Calculated properties

Task: estimate the HSE06+D3 result for a sheet of Hf2 Se6 Sn1 (space group #162) (4 layers).
Answer: ionization potential (IP) 6.34 eV

Q: What does v2-sregTM give for a (11-20)-oriented Cd2 Mg1 Se5 Sn2 surface (space group #160) (8.1 Å film)?
A: The ionization potential (IP) is 5.00 eV.

Task: estimate the r²SCAN result for a (0 0 1)-oriented pyrite-type FeTe2 surface (space group #205) (15.4 Å film).
Answer: ionization potential (IP) 4.92 eV

Q: What does HSE12 give for a sheet of Ag1 Ga1 P2 Se6 (space group #163) (1 layer)?
A: The ionization potential (IP) is 6.27 eV.